First-principles data

* BaSF [C2/m]: r2SCAN meta-GGA magnetic moment per atom 0.00 μ_B/atom
* H-type La2Si2O7 [P-1]: HSE06 hybrid DFT theoretical VBM–CBM gap 6.84 eV
* α-YAl3: r2SCAN meta-GGA electrical resistivity of a square nanowire 8 nm wide at 300 K (r2SCAN, with any SOC correction) 15.8 μΩ·cm, electron Drude lifetime τ_D at T = 300 K from r2SCAN, with spin–orbit correction if any 16.1 fs, phonon-limited resistivity at 77 K from the Ziman formula (r2SCAN, including any spin-orbit correction) 1.70 μΩ·cm, unscreened plasma frequency (r2SCAN, spin-orbit corrected where applicable) 4.45 eV, temperature coefficient of the phonon-limited resistivity at 300 K (r2SCAN, with any spin-orbit correction) 0.392 % per K, r2SCAN electrical resistivity anisotropy ratio (max/min, including any SOC correction) 2.48
* Ba2PdSn3 [Fmmm]: r2SCAN meta-GGA K_0 43 GPa
* Mn6AlSi [C2/m]: r2SCAN meta-GGA (remark: the magnetic order is undecided) maximum magnetic moment on an individual atom 3.32 Bohr magnetons, magnetisation μ_0M 0.00 T, magnitude of the spin polarization at the Fermi level 0.00 %
* fergusonite YNbO4 [C2/c]: BSE on r2SCAN linear dichroism in O K-edge XAS 2.23 Mb, energy of the first O K-edge peak below the conduction band minimum (BSE) 2.0 eV
* GeV3O9 [P4/ncc], temperature: 300: r2SCAN+U four-phonon scattering fraction for heat-carrying modes at 300 K from the Boltzmann transport equation with r2SCAN+U 27.5 %, MFP above which phonons contribute half of κ_L at 300 K from the Boltzmann transport equation with r²SCAN+U 17.0 nm
* MgAl2SiN4 [Pmn21], temperature: 300: r2SCAN meta-GGA r2SCAN Boltzmann-transport lattice thermal conductivity κ_l along the best-conducting direction at 300 K 107.67 W/(m K), average LTC at 300 K excluding isotope scattering, from r2SCAN Boltzmann transport calculations 108.34 W/(m K), r2SCAN BTE 4ph share of heat-carrying phonon scattering at T = 300 K 2.0 %, MFP below which phonons contribute 50% of κ_lat at 300 K (r²SCAN, BTE) 268.4 nm, κ_ph,a (300 K, r2SCAN BTE) 102.60 W/(m K), r2SCAN lattice thermal conductivity κ_L in the b direction at 300 K from the phonon Boltzmann equation 100.79 W/(m K)